Task: estimate the HSE06 ΔSCF on r2SCAN+rVV10 geometries result for an N atom (in C12H29HfN3; bonded to 2 C and Hf; N-C 1.38 to 1.46 Å, N-Hf 2.10 Å) of the adsorbed product of the step O-Hf(NEt2)3* + H → O-Hf(NEt2)2(NEtCHMe)* + H2 (earlier: Hf(NEt2)4 binds at O-H and loses NEt2 as HNEt2) on OH-terminated α-cristobalite SiO2(101) bearing 4.9 single Si–OH groups per square nanometer (areal coverage of 0.61 per square nanometer) (remark: its lab check passed, but had no case like this; the product may have lower forms).
Answer: N 1s XPS binding energy referred to the vacuum level of the surface before adsorption and calibrated to a single measured peak 403.35 eV

Q: What does TASK on r2SCAN geometries give for Hf-doped InGaZnO4 (R3m, 25% of In sites substituted, 3.1×10²¹ cm⁻³) (non-SOC calculation, crystal with distinct Ga and Zn layers, ordered array of charge-neutral dopants, undoped lattice constants from r2SCAN) (remark: not checked against measurements)?
A: The ratio of doped to pristine band group velocity at the Fermi level, with supercell folding corrected for is 0.93, the unfolded-band spectral weight at kF is 91 %, the Hf-projected weight of the band at EF is 3.9 % and the projected weight of the undoped band on the atom to be replaced, at the Fermi surface is 5.8 %.

Task: estimate the HSE06 on r2SCAN geometries result for an O atom (bonded to 1 In and 3 Zn at 1.97 to 2.12 Å) in a-InZnO (In:Zn = 1:2) (defect-free quenched configuration #1) (remark: such values missed their lab check; a learned potential made the glass).
Answer: ¹⁷O quadrupole coupling constant (C_Q) -2.00 MHz

Q: What does PW6B95-D3(BJ)//ωB97X-D3(BJ) give for the gas-phase reaction WF6 + Si(NH2)3 → WF5 + SiF(NH2)3 (second reactant: a molecular model of a K centre, which is a threefold Si with an unpaired electron; surface modeled: silicon nitride) (remark: not checked against measurements; the pair has a much lower bound form, so the molecule may stay on the site instead; strong spin-orbit coupling is left out)?
A: The 298 K reaction enthalpy is -183.7 kJ/mol.

Task: estimate the rev-vdW-DF2 result for the reaction SiH3SiH2SiH2* → SiH3SiH2* + SiH2* on Si/Ti-terminated C54-TiSi2(131) (axes a < b < c) (remark: not checked against measurements; a bond is so stretched that an adsorbate may be little more than its pieces; an adsorbate has partly split).
Answer: reaction energy relative to isolated adsorbed species, without coadsorbate interactions -0.83 eV

Q: What does rev-vdW-DF2//r2SCAN+rVV10 give for the reaction O-H* + (O)2Hf(NMe2)2* → (O)3Hf(NMe2)* + HNMe2 (later ligand exchange; following O-H* + Hf(NMe2)4 → O-Hf(NMe2)3* + HNMe2 and then O-H* + O-Hf(NMe2)3* → (O)2Hf(NMe2)2* + HNMe2; the grafted Hf is bonded to four O of the surface) on monoclinic HfO2(-111) with hydroxyl coverages of 2.3 OH/nm² (terminal) and 2.3 OH/nm² (bridging) (1.31 nm² supercell) (remark: not checked against measurements; may be largely strain; the initial surface has a lower form)?
A: The E_rxn to fully separated products is 1.68 eV and the pre-desorption reaction energy (to adsorbed products) is 0.03 eV.

Q: What does DFT (r2SCAN) give for an O atom (bonded to 2 In and 1 Ga at 1.82 to 2.18 Å) in amorphous InGaZnO4 of low density (4.75 g/cm³) (defect-free, quenched sample 7) (remark: such values missed their lab check; a learned potential made the glass)?
A: The ¹⁷O quadrupole coupling constant (C_Q) is 4.39 MHz and the asymmetry parameter η of the electric field gradient tensor is 0.36.

Q: What does optB88-vdW//rev-vdW-DF2 give for the reaction 3 Rh(C2H4)2Cp(g) + 8 SiH3Cl(g) → Rh3Si4(s) + 3 CpH(g) + 4 SiCl2(g) + 6 C2H4(g) + 21/2 H2(g) (remark: this method missed its lab check, putting depositions too far uphill)?
A: The electronic energy of reaction is 1.00 eV, the ΔG at 200 °C with each gas at 1 bar is -7.53 eV, the ΔG at 300 °C with each gas at 1 bar is -9.17 eV and the ΔG at 400 °C with each gas at 1 bar is -10.79 eV.

Task: estimate the LAK + Boltzmann transport with a constant mean free path result for Ca3Rh8B6 (space group Fmmm) (r2SCAN structure, axes a < b < c) (remark: the same calculation in r2SCAN missed its lab check).
Answer: apparent carrier density 1/(e·abs(⟨RH⟩)) at 295 K 1.77 ×10²² cm⁻³ and Hall mobility μH at 295 K per nanometer of mean free path 1.58 cm2/V·s

Task: estimate the r2SCAN+rVV10//rev-vdW-DF2 result for N(CH3)3 adsorbed on Al-terminated Al3Ti(110) (remark: the same calculation in rev-vdW-DF2 missed its lab check on binding energies).
Answer: adsorption Gibbs free energy ΔG_ads(T, p) at T = 200 °C and p = 10 Pa, harmonic approximation 0.15 eV, adsorption Gibbs free energy ΔG_ads(T, p) at T = 300 °C and p = 10 Pa, harmonic approximation 0.40 eV and adsorption Gibbs free energy ΔG_ads(T, p) at T = 400 °C and p = 10 Pa, harmonic approximation 0.65 eV

Task: estimate the r2SCAN with spin–orbit coupling + Boltzmann transport with a constant mean free path result for Rh2Si3Y3 (space group Cmcm, #63) (relaxed using the r2SCAN functional, a the shortest axis and c the longest) (remark: not checked against measurements).
Answer: relative resistivity change in a transverse magnetic field (orbital effect, averaged over three axes, B times mean free path of 100 T nm) 1.9 %, relative resistivity change in a transverse magnetic field (orbital effect, averaged over three axes, B times mean free path of 1000 T nm) 53 %, longitudinal orbital MR ratio [ρ(B) − ρ(0)]/ρ(0) at Bℓ = 100 T nm, three-axis mean 0.62 % and longitudinal orbital MR ratio [ρ(B) − ρ(0)]/ρ(0) at Bℓ = 1000 T nm, three-axis mean 9.2 %

Q: What does r2SCAN+rVV10//rev-vdW-DF2 give for solid Hf(C5Me5)(CH6B)3 (CH6B has SMILES [BH3-]C) (molecular crystal, space group P43, 4 formula units per primitive cell, hypothetical packing copied from the Zr analogue) (remark: the same calculation in rev-vdW-DF2 missed its lab check on differences between like compounds)?
A: The electronic energy change on sublimation (no vibrational terms) is 113.4 kJ/mol and the molar enthalpy of sublimation at T = 298 K, taken as the electronic sublimation energy minus 2RT is 108.4 kJ/mol.

Q: What does optB88-vdW//rev-vdW-DF2 give for the reaction TiI2* + H* → TiI* + HI* on Al-terminated γ-TiAl(110) (remark: this method puts whole depositions too far uphill)?
A: The reaction energy relative to isolated adsorbed species, without coadsorbate interactions is 2.37 eV.

Task: estimate the DFT (r2SCAN) result for an O atom (bonded to 3 In and 1 Zn; 2.76 Å from the defect) at interstitial H (charge -1; as H on metal; nearest metals In at 1.7 Å, Ga at 1.9 Å, Zn at 2.9 Å, Ga at 3.0 Å and Ga at 3.2 Å) in a-In–Ga–Zn–O with cation ratio In:Ga:Zn = 3:1:2 (remark: such values missed their lab check; a learned potential made the glass; usually not the lowest form at this charge).
Answer: ¹⁷O quadrupole coupling constant (C_Q) 4.06 MHz and asymmetry parameter η of the electric field gradient tensor 0.10

Q: What does r2SCAN+rVV10 give for monolayer MoS2 on a polar monolayer of α-In2Se3 (√7×√7 on 2×2 cells, rotated by 19°, the polar layer strained to fit, the polar layer's dipole away from MoS2, which lies on its sixfold side) (remark: not checked against measurements)?
A: The interlayer binding energy Eb is 14.93 meV Å⁻², the spacing of the atomic planes bounding the van der Waals gap is 3.330 Å, the electrostatic potential jump across the slab, top minus bottom vacuum is -1.185 V and the transferred electron density Δn from the polar layer to MoS2 is -1.89 ×10¹² cm⁻².

Task: estimate the HSE06 on r2SCAN geometries result for an extra La atom in organosilicate glass (SiCOH) with one methyl group to each Si (charge +2, Fermi level at mid-gap, mean over cells' lowest sites) (remark: not checked against measurements; the glass is a bond-switching model).
Answer: solution energy (atomic La reference) -3.02 eV

Task: estimate the HSE06 on r2SCAN geometries result for an O atom (bonded to 2 Ga and 1 Zn; 2.87 Å from the defect) at an O vacancy holding one H (charge +1; as H on metal; the missing O was bonded to 1 In, 1 Ga and 2 Zn; nearest metals Ga at 1.7 Å, Zn at 2.1 Å, Zn at 2.3 Å, In at 2.8 Å and Ga at 3.5 Å) in a-In–Ga–Zn–O with cation ratio In:Ga:Zn = 1:3:2 (remark: such values missed their lab check; a learned potential made the glass).
Answer: ¹⁷O quadrupole coupling constant (C_Q) 4.28 MHz

Task: estimate the ωB97M-V//ωB97X-D3(BJ) result for gaseous SiMe2Cl2 (name: dichlorodimethylsilane) (remark: not checked against measurements; the ion is at best metastable).
Answer: E(neutral) − E(anion) at the anion's equilibrium geometry 2.07 eV

Q: What does PBEsol on HSE06 geometries give for the hydrogen–chlorine complex (H_i–Cl_C) in 4H-CSi (4H polytype, charge -1, spin 1/2, on the hexagonal site of C, about C1 symmetry, nucleus: C with 4 Si at 1.87 to 1.89 Å, 4.39 Å from the atom with the most spin)?
A: The isotropic ¹³C hyperfine coupling constant is 24.8 MHz, the b(¹³C) (where A∥ = a + 2b) is 1.23 MHz and the Voronoi spin population of the atom is 0.015 electrons.

Q: What does RPBE ΔSCF on r2SCAN+rVV10 geometries give for a surface Si atom (bonded to 2 Co and Si, and to O of the adsorbate; 0.1 Å above the adsorbate-free surface's top heavy atom) beside reacted N2O (split into N2 (on Co) and O (on Si)) on Si-terminated bare CoSi2(111) surface (outermost trilayer Si-Co-Si) (areal coverage of 0.91 per square nanometer) (remark: its lab check passed, but had no case like this; other products may be lower)?
A: The EB(Si 2p3/2) (EF = 0, calibrated to one experimental line) is 99.26 eV and the Si 2p3/2 BE shift from the substrate signal is -0.24 eV.

Q: What does r2SCAN+rVV10 give for the etch step (*Ge)(*Si)SiF2 + HF(g) → (*Ge)SiF3 + *SiH (HF breaking the Si-Si back bond; once the site has reacted with 1 F2; Ge in place of one of the site's Si neighbours) on (100) silicon with a 2×1 dimer reconstruction and every dimer atom singly F-terminated (cell area 1.18 nm²) (remark: this method missed its lab check on barriers)?
A: The ΔE‡ relative to the adsorbed reactants is 1.38 eV, the saddle-point energy relative to the separated-reactant asymptote is 1.00 eV, the energy barrier for the reverse reaction is 2.30 eV and the overall forward barrier (maximum energy rise between any two states in reaction order) is 1.38 eV.

Q: What does HISS give for a Si dangling bond (backed by two Si and one O) near the interface of HfO2/SiO2 on Si(001) (0.6 Å into the Si from interface 1, the upper (001) face of Si against SiO2, total charge 0, reaction: Si-H + H2O → Si-OH + H2) (remark: one path at one site in one model; the products have a lower arrangement; not checked against measurements)?
A: The final-state energy relative to the isolated neutral passivated site and gas-phase H2O is 0.33 eV.

Task: estimate the LAK + Boltzmann transport with a constant mean free path result for Sc4Ir7Si6 (space group Im-3m) (r2SCAN structure) (remark: not checked against measurements).
Answer: relative resistivity change in a transverse magnetic field (orbital effect, averaged over three axes, B times mean free path of 100 T nm) 0.58 %, relative resistivity change in a transverse magnetic field (orbital effect, averaged over three axes, B times mean free path of 1000 T nm) 20 %, longitudinal orbital MR ratio [ρ(B) − ρ(0)]/ρ(0) at Bℓ = 100 T nm, three-axis mean 0.40 % and longitudinal orbital MR ratio [ρ(B) − ρ(0)]/ρ(0) at Bℓ = 1000 T nm, three-axis mean 13 %

Task: estimate the PBE0-D3(BJ)/SMD//B3LYP-D4 result for the aqueous reaction of water with the SiO2 model cluster Si(OH)2F-OSi(OH)3 that breaks the Si–O bond (3 additional explicit water molecules, pure water, associative pathway, not the lowest one found) (remark: this method missed its lab check).
Answer: activation free energy at 25 °C (largest rise from the reactants or any earlier minimum) 56.9 kJ/mol